Crystal; Symmetry; System; Theory; Result
Ba15CdCu8O48W8; P-4m2; -; r²SCAN+U; volume 13 Å³/atom
AgAl8O48Y23; P1; gap: HSE06, wavelength: 589, thickness: 500; r²SCAN with independent particles and HSE06's gap, at 589 nm; "refractive index at 589 nm, if that lies below the direct gap 2.08; birefringence at 589 nm, if that lies below the direct gap 0.226"